Computed values

* diffusion of the pair of substitutional Ag and a vacancy on Al sites along the Σ3 (111)[1-10] symmetric tilt grain boundary in CsCl-type IrAl: r²SCAN (remark: not checked against measurements) energy change on moving the defect from bulk IrAl to the boundary (negative if energetically favourable) 1.11 eV